{"compound": "monoclinic SnGeO₄", "space_group": "P2₁/c", "method": "DFT (PBEsol)", "volume per atom [Å³/atom]": 11.1}
{"compound": "trigonal AlBN₂", "space_group": "P3m1", "system": "under uniaxial strain of +2.4% in the [0001] direction, other dimensions fixed", "method": "CHGNet 0.3.0 (machine-learned potential)", "minimum optical phonon frequency ω_min at the Γ point (imaginary modes negative) [1/cm]": -246.7}
{"compound": "SnTe", "system": "sheet", "method": "SCAN", "E_vac − E_VBM [eV]": 3.97}
{"compound": "rhombohedral HgZnTe₂", "space_group": "R3m", "system": "+3% biaxial strain parallel to (0001)", "method": "rev-vdW-DF2", "minimum optical phonon frequency ω_min at the Γ point (imaginary modes negative) [1/cm]": 25.65}
{"compound": "hexagonal CoAg", "space_group": "P-6m2", "system": "fixed CoCu cell", "method": "rSCAN", "D(E) averaged from about 0.2 eV below to about 0.2 eV above E_F [states/eV per atom]": 0.503, "average band velocity magnitude at E_F [10⁵ m/s]": 5.684, "electron spin polarization in an energy window around E_F [%]": -52.41, "largest atomic spin magnetic moment [μB]": 1.819}
{"compound": "tetragonal CaSrHf₂O₆", "space_group": "P4/mmm", "system": "pressure: 2.5 GPa", "method": "MACE-MPA-0 (machine-learned potential)", "volume per atom [Å³/atom]": 13.8}
{"compound": "monoclinic Os₃NiSb₃As₅", "space_group": "Pm", "system": "under biaxial strain of -3% in the (001) plane, other dimensions fixed", "method": "rev-vdW-DF2", "calculated bandgap energy [eV]": 0.00}
{"compound": "cubic Ni₂MnIn", "space_group": "Fm-3m", "method": "DFT (r2SCAN)", "net magnetic moment μ [μ_B/atom]": 1.22, "expt.": "saturation moment per atom 1.1 μB"}